{"formula": "amorphous In-Ga-Zn oxide (In:Ga:Zn = 3:1:2)", "case": "In atom (bonded to 5 O and 1 H; to 6 O without the defect; 1.87 Å from the defect) at an O vacancy holding one H (charge -1; as H on metal; the missing O was bonded to 2 In and 2 Zn; nearest metals In at 1.3 Å, In at 1.7 Å, In at 2.8 Å, Zn at 3.8 Å and Ga at 3.8 Å)", "xc": "HSE06 on r2SCAN geometries", "remark": "such values missed their lab check, which had only other elements; a learned potential made the glass; metals trap two of the electrons, and in HSE06 such forms are almost never as stable as charge +1", "¹¹⁵In quadrupolar coupling constant C_Q [MHz]": 121}
{"formula": "Sc-doped m-Hf0.5Zr0.5O2 (P21/c), 6.25 cat% Sc, with 1.56% compensating O vacancies", "case": "polar-phase (001) in-plane lattice, ε∥ = -2%, this phase in its lowest-energy epitaxial orientation, single quasirandom Hf15Zr15Sc2O63 supercell", "xc": "HSE06 on r2SCAN+rVV10 geometries", "remark": "not checked against measurements", "E_HOMO − E_HOMO(polar Pca2_1 film), anion-aligned [eV]": -0.15, "lowest unoccupied level relative to that of the polar Pca21 film, aligned at the anions [eV]": 0.00}
{"formula": "a-Ga-Zn-O (cation ratio Ga:Zn = 5:1)", "case": "Ga atom (with a share of the trapped electrons; neighbours O at 1.86, 1.95 and 1.96 Å; H at 1.90 Å; nearest metal Ga at 2.48 Å; 1.52 Å from the defect) at an O vacancy holding one H (charge -1; as H on metal; the missing O was bonded to 3 Ga; nearest metals Ga at 1.5 Å, Ga at 1.7 Å, Ga at 2.1 Å, Ga at 3.2 Å and Ga at 3.4 Å)", "xc": "r2SCAN ΔSCF", "remark": "not checked against measurements; a learned potential made the glass; metals trap two of the electrons, and in HSE06 such forms are almost never as stable as charge +1; without the cell's charged background, about 0.2 eV higher per unit of positive charge", "Ga 2p binding energy relative to the average for gallium in the defect-free film [eV]": -0.73}
{"formula": "8-cation-layer CeO2(110) slab (fluorite, Fm-3m) in vacuum", "case": "double-sided HF adsorption, 4 per side per 42 Å² cell", "xc": "one-shot HSE06 on r2SCAN+rVV10 orbitals and geometries", "remark": "not checked against measurements; sensitive to the arrangement of H; the k-mesh can miss a band edge", "average ionization potential of the two surfaces [eV]": 8.21}
{"formula": "CH2CHC(CCH)CHC on Ru(10-15)", "xc": "optB88-vdW//rev-vdW-DF2", "remark": "the same calculation in rev-vdW-DF2 missed its lab check", "energy of formation from CH4(g) and H2(g) [eV]": 5.92}
{"formula": "gaseous Ge(SH)4⁻", "case": "doublet, anion of: tetrakis(sulfanyl)germane", "xc": "ωB97X-D3(BJ)", "min. Ge-S distance (centre to ligand) [Å]": 2.281, "largest Ge–S separation between centre and ligand [Å]": 2.433, "minimum bond angle θ(S–Ge–S) [deg]": 91, "widest S–Ge–S angle [deg]": 162}
{"formula": "gas-phase reaction AlCl2(hmds) → AlCl2 + hmds", "case": "hmds: bis(trimethylsilyl)amido", "xc": "a collision-limit estimate on ωB97M-V//PBE0-D3(BJ)", "remark": "not checked against measurements", "maximum possible log10 k∞ at 200 °C, k∞ in s⁻¹": -32.4, "maximum possible log10 k∞ at 300 °C, k∞ in s⁻¹": -23.2, "maximum possible log10 k∞ at 400 °C, k∞ in s⁻¹": -16.7}
{"formula": "combined attack by HF(aq) and H3O⁺(aq) on the SiON model cluster Si(NH2)3-OSiH3 with rupture of the Si–O bond", "case": "associative reaction path, 1 M etchant as a preformed complex, 3 added explicit waters", "xc": "ωB97M-V/SMD//B3LYP-D4", "remark": "this method missed its lab check; probably overstates the barrier, as another protonated group would leave first", "effective activation Gibbs energy at 25 °C (maximum rise above the lowest preceding minimum, reactants and off-path minima included) [kJ/mol]": 98.0, "decadic logarithm of the Eyring–Polanyi rate per bond in s⁻¹ at 25 °C with the pre-formed etchant complex at 1 mol dm⁻³": -4.4}
{"formula": "an N vacancy near the interface of Si3N4 on the polar faces of GaN", "case": "1.2 Å into the amorphous Si3N4 from interface 1, the Ga face, (0001), of GaN against Si3N4, at a site bonded to 1 Ga + 2 Si", "xc": "r2SCAN meta-GGA", "remark": "one site in one model; one charge is only metastable; the glass itself may hold the carrier; the same calculation in HSE06 missed its lab check", "E(+3/+2) − EV, with EV of GaN [eV]": 0.50, "E(+3/+1) − EV, with EV of GaN [eV]": 0.25, "E(+2/+1) − EV, with EV of GaN [eV]": -0.01}
{"formula": "Y_Hf + V_O complex at the (010)-plane 180° domain wall in Pca2₁ orthorhombic Hf0.5Zr0.5O2", "case": "tetragonal distortion in antiphase across a Pbca-like boundary, polar layers not offset, cation planes alternating along the c axis, net charge +1, pair at nonpolar parent coordinates (0, 0, 0) and (0.25, -0.25, -0.25), O site of coordination number 3, 53 Å² of boundary per pair, boundary motion with O traversing the cation plane", "xc": "r2SCAN+rVV10", "remark": "not checked against measurements; the defect partly reverses its neighbours; the defect changes its form as the wall passes; a layer can be half reversed, so the wall's places are only nominal; the defect's form is only metastable; a lower path may be missing; a well on the path isn't counted; an upper bound; uncorrected for its images' field, which can attract the wall", "activation energy for the domain wall to step through the defect (easier direction) [eV]": 1.234, "migration barrier for the domain-wall step through the defect, harder direction [eV]": 1.241, "overall migration barrier of the domain wall past the defect in the easier direction [eV]": 1.304, "highest overall energy barrier for domain-wall motion past the defect in the harder direction [eV]": 1.440}
{"formula": "Zn-O bond cleavage in Zn(OH)(H2O)2-OIn(OH)2(H2O) (a cluster model for In, Ga, Zn or Sn oxides such as IGZO or ITO) by HF2⁻ in aqueous solution", "case": "3 extra explicit H2O, [etchant] = 1 M, incoming ligand coordinates to the metal first", "xc": "r2SCAN-D4/SMD//B3LYP-D4", "remark": "this method missed its lab check; includes the metal's uptake of water; the metal may hold too few waters; forms with a further bridge, which can be much lower, were left out", "ΔG(separated reactants → product complex) at 25 °C [kJ/mol]": -17.4}
{"formula": "4H-silicon carbide", "case": "C antisite on the Si site (CSi), most favourable atomic arrangement for each defect charge", "xc": "HSE06 hybrid DFT", "remark": "not checked against measurements", "P_min (q = 0), lowest principal value of the elastic dipole tensor Pij (P > 0 for expansion) [eV]": -14.7, "median of the three elastic dipole tensor eigenvalues for the defect with charge 0 (positive when the crystal tends to expand) [eV]": -14.7, "largest principal value of the elastic dipole tensor in charge state 0 (positive for lattice expansion) [eV]": -14.4}
{"formula": "wurtzite beryllium oxide", "sg": "#186", "case": "interstitial Zn (Zn(i)), dopant-favourable growth limit, μ_Zn − μ_Zn(elemental) = 0 eV", "xc": "r2SCAN with HSE06 band edges", "remark": "a lower state may be missing; an unsure finite-size correction; not checked against measurements", "E_f(q = -3, EF = E_VBM) [eV]": 36.67, "E_f(q = -4, EF = E_VBM) [eV]": 45.78}
{"formula": "substitutional O at one Se site next to a vacant Se site in the same Se plane of freestanding single-layer 2H-MoSe2", "xc": "rev-vdW-DF2", "remark": "not checked against measurements", "binding energy (neutral pair from neutral constituents, positive if bound) [eV]": 0.04}
{"formula": "amorphous multicomponent oxide with In, Ga and Zn cations in a mole ratio of 1:1:2", "case": "O atom (bonded to 4 Zn at 1.93 to 2.10 Å), sample 5, generated by quenching, no defect introduced", "xc": "LAK on r2SCAN geometries", "remark": "such values missed their lab check; a learned potential made the glass", "¹⁷O quadrupole coupling C_Q (eQV_zz/h) [MHz]": 2.60}
{"formula": "bare amorphous InGaZnO4", "case": "C atom (bonded to 3 H and Zn, and to Zn of the surface) of intact adsorbed ZnMe2, coverage 0.86 per nm²", "xc": "PBEsol ΔSCF on r2SCAN+rVV10 geometries", "remark": "its lab check passed, but had no case like this; one small patch, and a learned potential made the glass; at best metastable, as a reacted form is lower", "C 1s binding energy (referenced to the vacuum level of the adsorbate-free surface, calibrated to one measured line) [eV]": 290.25}
{"formula": "monoclinic (P21/c) HfO2", "case": "clamped to the polar phase's (101) plane at -3% biaxial strain, in its own lowest orientation", "xc": "r2SCAN+rVV10", "remark": "the monoclinic phase is strongly distorted", "β angle [deg]": 97.2, "cell volume normalized per cation site [Å3]": 34.25, "mean biaxial stress (tension positive) [GPa]": -3.8}
{"formula": "isolated system of one neutral gallium atom and one neutral rubidium atom", "case": "lowest-energy state found, zero impact parameter, as a function of c.m. collision energy", "xc": "scalar-relativistic LDA", "remark": "not checked against measurements", "apsis of the collision at 1 eV [Å]": 2.241, "apsis of the collision at 3 eV [Å]": 2.000, "apsis of the collision at 10 eV [Å]": 1.674, "apsis of the collision at 30 eV [Å]": 1.376, "apsis of the collision at 100 eV [Å]": 1.068, "apsis of the collision at 300 eV [Å]": 0.821}
{"formula": "hexagonal SiC (4H, P6₃mc) with 3.0×10²¹ Al atoms/cm³ occupying 6.25% of the Si positions", "case": "neutral dopant in a periodic supercell, hexagonal site with 4 C neighbors, undoped r2SCAN lattice parameters, 3m site symmetry, without SOC", "xc": "LAK on r2SCAN geometries", "remark": "the same calculation in HSE06 missed its lab check; another form is close in energy, and other methods may prefer it", "Drude effective mass for an equal density of holes in the rigid bands of the undoped host [m_e]": 1.12, "bare plasma energy for the same number of holes in the rigid bands of the undoped host [eV]": 1.93}
{"formula": "Cr(NH3)5(H2O)³⁺ (aq)", "case": "spin-3/2 octahedral complex", "xc": "ωB97M-V/SMD//B3LYP-D4 with no outer waters", "lowest Wiberg bond order from Cr to ammonia": 0.38, "highest Wiberg bond order from Cr to ammonia": 0.42, "chromium–water Wiberg bond order (WBO)": 0.30}
{"formula": "gaseous SF2Br", "case": "name: bromodifluorosulfur", "xc": "B2GP-PLYP-D3(BJ)//ωB97X-D3(BJ)", "adiabatic ionization energy [eV]": 8.06}
{"formula": "a-SiO2 with OH coverage of 4.1 nm⁻²", "case": "surface Si atom (bonded to 3 O, and to N of the adsorbate; 1.7 Å below the adsorbate-free surface's top heavy atom) beside the adsorbed product of the step OH* + aniline → NHPh* + H2O, surface concentration Γ = 0.69 nm⁻²", "xc": "PBEsol ΔSCF on r2SCAN+rVV10 geometries", "remark": "its lab check passed, but had no case like this; one small patch, and a learned potential made the glass; the surface is metastable, as it has a lower form; the product may have lower forms", "Si 2p3/2 binding energy (referenced to the vacuum level of the adsorbate-free surface, calibrated to one measured line) [eV]": 108.29, "Si 2p3/2 BE shift from the substrate signal [eV]": -0.30}
{"formula": "Ni substituting for Al at the Σ5 (310)[001] symmetric tilt grain boundary in NiAl with the CsCl structure", "case": "substituting on the most compressed Al site, one antisite atom per 0.78 nm²", "xc": "r2SCAN meta-GGA", "remark": "not checked against measurements", "energy change on moving the solute from a substitutional site in bulk NiAl to the segregation site [eV]": 0.17}
{"formula": "an O vacancy with 2 N in place of 2 O beside it near the interface of amorphous Al2O3 on bixbyite In2O3(001)", "case": "0.0 Å into the bixbyite In2O3 from interface 1", "xc": "HISS", "remark": "one site in one model; shallow levels aren't counted; includes a wider rearrangement of the stack", "net charge of the most stable defect state at EF − EV = 0 in bixbyite In2O3 [e]": 4, "stable defect charge at EF − E_VBM = Eg in bixbyite In2O3 [e]": 3}